NiPd2S2 (space group Ibam) by DFT-r2SCAN → states at the Fermi level 0.63 per eV per atom